Calculated properties

At the LDA on r2SCAN geometries level, 1/3[1̄21̄0](101̄0) slip in GaP (gallium phosphide) (P6₃mc) (narrowly spaced planes, interplanar spacing 1.11 Å) (remark: not checked against measurements) shows an unstable stacking energy, atoms relaxed only perpendicular to the fault plane of 2057 mJ/m².
According to r²SCAN, an In atom (bonded to 4 O; 3.15 Å from the defect) at an O vacancy (charge 0; the missing O was bonded to 3 In and 1 Ga; nearest metals Ga at 1.7 Å, In at 2.0 Å, In at 2.5 Å, In at 2.7 Å and In at 3.2 Å) in a-In-Ga-O (cation ratio In:Ga = 1:1) (remark: such values missed their lab check, which had only other elements; a learned potential made the glass; it may ionize in a larger cell) has a quadrupole coupling constant C_Q of ¹¹⁵In of 274 MHz and a η (EFG) of 0.65.
At the HSE06 level, Fe on Sc's site in ScAl7N8 (Cm) (an ordered alloy) shows a Fe–N nearest-neighbour bond length for charge -1 of 2.02 Å and a Fe off-site displacement, q = -1 of 0.06 Å.
According to r2SCAN+rVV10//rev-vdW-DF2, Ta(CH₃)₃Cl₂ adsorbed on the (110) facet of Al₃Ta with Al as the terminating layer (remark: the same calculation in rev-vdW-DF2 missed its lab check; an adsorbed state has a lower form, perhaps behind a barrier) has a chemisorption or physisorption energy (negative if bound) of -0.56 eV and a formation energy ΔE_f with respect to solid tantalum and gaseous CH₄, HCl and H₂ of 0.22 eV.
At the GGA-PBEsol level, Y-doped wurtzite AlN with Y on 16.7% of cation sites, confined to alternate (0001) planes (σ = 0, Al₄₀Y₈N₄₈ supercell, monodomain) (remark: not checked against measurements) shows an elastic constant C11 of 296 GPa, an elastic constant C12 of 130 GPa, an elastic constant C13 of 116 GPa, an elastic constant C33 of 277 GPa and an elastic constant C44 of 82 GPa.
At the rev-vdW-DF2 level, the reaction CH3C(CH2)C(CH3)CH3* → dmbd* + H* on Ru/Si-terminated CsCl-type RuSi(110) (dmbd: 2,3-dimethylbutadiene) (remark: this method missed its lab check) shows a transition-state energy relative to the adsorbed reactant of 0.72 eV.
According to harmonic transition-state theory on r2SCAN+rVV10//rev-vdW-DF2, Al(CH₃CH(CH₂)CH₃)Br₂* → AlBr₂* + CH₃CH(CH₂)CH₃* on the Al-terminated Al₃Ti(110) surface (remark: the same calculation in rev-vdW-DF2 missed its lab check on barriers) has a log10(k_f/s⁻¹) at 200 °C of 8.1, a log10(k_f/s⁻¹) at 300 °C of 8.8, a log10(k_f/s⁻¹) at 400 °C of 9.3, a lg(k_rev/s⁻¹) at 300 °C, site-normalised, unit coverages of 11.1 and a base-10 logarithm of the reactive sticking coefficient at 300 °C of 0.0.
At the r2SCAN+rVV10//rev-vdW-DF2 level, the oxygen adatom on the (111) face of iridium with a pre-existing adlayer of 1.9 2,4-pentanedionate ligands per nm² (1.61 nm² cell, acac: acetylacetonate) (remark: the same calculation in rev-vdW-DF2 missed its lab check on clean surfaces) shows an E_f (vs. H₂O(g), H₂(g)) of 0.44 eV.